Computed values

Crystal  Space group  System  Theory  Remark  Result
La2Hf2O7 (amorphous)  -  reaction La-O + H2O → La-OH + H-O of one molecule with one La-O bond, at one 2.42 Å bond chosen for a low-lying TS, where the attacked La has 6 O neighbors and the leaving O has 1 Hf and 2 La, at 104° and 131° to the bond  PBE0-D3(BJ) on r²SCAN+rVV10 geometries  a learned potential made the glass  calculated electronic gap of the cell at k = 0 before the gas molecule enters 6.05 eV; calculated Γ–Γ gap of the periodic cell at the reactant-complex geometry 6.19 eV
wurtzite AlN  P63mc  B on Al's site next to S on N's site, charge 0, spin 1/2, about Cs symmetry, nucleus: Al with 4 N at 1.87 to 1.93 Å, 3.09 Å from the atom with the most spin, mean of 2 alike  r²SCAN on HSE06 geometries  this charge is never the stable one; the isotropic part lacks core polarization  isotropic component of the aluminum-27 hyperfine interaction 17.7 MHz; ²⁷Al anisotropic hyperfine constant b (A∥ = a + 2b) 1.30 MHz
AlSb  F-43m, #216  (111) slab, stepped cleavage, slab 21.4 Å thick, in-plane lattice vectors of 8.73 and 8.73 Å at 60° to each other, aluminum atom 0.03 Å deeper than the top atom of one face  r²SCAN  the clean faces are a reconstruction, which may need heat to form; may depend on the slab's thickness  Bader charge 1.52 e; closest Al-Sb contact 2.616 Å
cubic GaSb  -  H substituting for Sb, neutral, H relaxed off-center, resembling a vacancy-interstitial pair  PBEsol (partly with r²SCAN force constants) + T-matrix and Boltzmann transport  the same calculation in r2SCAN missed its lab check; from a small supercell, whose images affect the defect strongly; the host's gap nearly or wholly closes in this functional; rough, as an atom is too loosely held to be harmonic  lattice heat conductivity for 1 × 10¹⁷ defects per cubic centimetre at 300 K 29.5 W m⁻¹ K⁻¹; lattice thermal conductivity (LTC) with 1 × 10^18 defects/cm^3 at T = 300 K 26.3 W m⁻¹ K⁻¹; kL (300 K, defect conc. 1e19 cm⁻³) 17.1 W m⁻¹ K⁻¹; lattice thermal conductivity κL (300 K, 1e20 defects/cm³) 6.93 W m⁻¹ K⁻¹
TaAs  I41md, #109  freestanding (001) thin film (t = 0.59 nm), non-symmetric slab, 4 layers of atoms, tantalum-terminated upper face decorated with ordered nitrogen adatoms (8.4 nm⁻²), at 300 K, current parallel to the less resistive <100> axis in the film plane  r²SCAN  not checked against measurements  width-normalized ballistic conductance at ΔEF = -0.2 eV 6.16 G₀/nm; width-normalized ballistic conductance at ΔEF = -0.1 eV 8.02 G₀/nm; width-normalized ballistic conductance at ΔEF = +0.1 eV 4.56 G₀/nm; width-normalized ballistic conductance at ΔEF = +0.2 eV 3.87 G₀/nm
gas-phase ion-pair formation e⁻ + Si(iBu)Cl3 → SiCl3⁻ + iBu⁺ (rearranged) + e⁻  -  -  CCSD(T)//ωB97X-D3(BJ)  not checked against measurements  thermodynamic threshold energy at 0 K 7.61 eV
layered hexagonal (held flat) GaN with Mg on 16.7% of the cation sites and Ti on 16.7% of the cation sites  -  clamped to the wurtzite phase's (0001) plane at +2% biaxial strain, one quasi-random Ga32Mg8Ti8N48 cell  HSE06 on r²SCAN+rVV10 geometries  this method missed its lab check  calculated VBM–CBM gap (counting any defect levels) 2.07 eV
otherwise H-covered Si0.25Ge0.75(001)-2×1, strained to the lattice of Si (−3.0%)  -  reaction Cl* + H* → HCl(g) (recombinative desorption) at neighbouring atoms of two dimers in one row (Si-Cl and Si-H), 2.36 nm² cell  rev-vdW-DF2//r²SCAN+rVV10  not checked against measurements; one random arrangement of the alloy  net reaction energy to the desorbed, separated products 3.13 eV
gas-phase reaction SiCl(CH3)(OH)2 + H2O → SiCl(OH)3 + CH4  -  -  CCSD(T)//ωB97X-D3(BJ)  the same calculation in ωB97M-V missed its lab check on activation energies; a lower saddle may exist  activation enthalpy ΔH‡ at 298 K for the singlet pathway from isolated reactants 163.7 kJ/mol
gas-phase dissociative electron attachment e⁻ + BMe2(NiPr2) → BMe2 + NiPr2⁻  -  -  PBE0-D3(BJ)//ωB97X-D3(BJ)  not checked against measurements  thermodynamic threshold energy at 0 K 4.27 eV
Al2MgO4  Fd-3m, #227  spinel structure, shear on (111) along [1-10], other stresses relaxed  r²SCAN  -  strain along the plane normal under 21% shear -0.2 %; strain along the plane normal under 24.5% shear -0.3 %
a free-standing (100) film of 6 cation layers cut from polar orthorhombic (Pca21) Hf0.5Zr0.5O2  -  polar axis c, Hf and Zr in alternate planes, 1×2 cell, bare, doped with 1 Ta for Hf and 1 N for O per 51 Å² cell, dopants in the middle layers  PBEsol on r²SCAN+rVV10 geometries  not checked against measurements; the doped film is only metastable  Ta solution energy with monoclinic TaON as source and monoclinic HfO2 as sink 0.542 eV per Ta
a-In-Zn-O (cation ratio In:Zn = 1:3)  -  O atom (neighbours Zn at 1.96 Å (which has 4 O), Zn at 2.01 Å (4 O), Zn at 2.03 Å (4 O), In at 2.14 Å (5 O)), defect-free quenched configuration #7, spectral broadening 1 eV, measured ZnO peak used as the energy calibration standard  LAK with a full core hole on r²SCAN geometries  such values missed their lab check; a learned potential made the glass  rising-edge energy at 0.25 Mb in the O K-edge absorption spectrum 531.97 eV; centroid energy of the O K-edge absorption spectrum between 528 and 548 eV 538.51 eV; location of the 1st of 3 maxima in the O K-edge absorption cross-section 534.5 eV; O K-edge NEXAFS peak energy (2nd peak out of 3) 536.7 eV; energy of the 3rd of 3 peaks in the O K-edge XAS spectrum 545.8 eV
ligand-exchange pathway from Pt(CH3)F5 + Al(CH3)3 to Pt(CH3)2F4 + Al(CH3)2F in the gas phase  -  -  PW6B95-D3(BJ)//ωB97X-D3(BJ)  not checked against measurements; a species has a lower, rearranged form; a lower saddle may exist; strong spin-orbit coupling is left out; a species is a high-lying triplet, not what would really form  H(TS) − H(separated reactants) at 298 K on the triplet (S = 1) surface -310.5 kJ/mol
Bi at an W site in a-W2C  -  arithmetic mean over sites  r²SCAN  a learned potential made the glass  Bader charge of Bi 0.22 e; Bi Bader volume 19.4 Å^3; local magnetic moment of Bi 0 μ_B; nearest-neighbour distance from Bi 2.54 Å
luzonite Ga0.75Al0.25As  -  Sb substituting for Al, ordered alloy  G0W0 from r²SCAN + r²SCAN relaxation energies  not converged with the cell's size; not checked against measurements  (2+/1+) CTL above the VBM 0.94 eV; (1+/0) CTL above the VBM 1.35 eV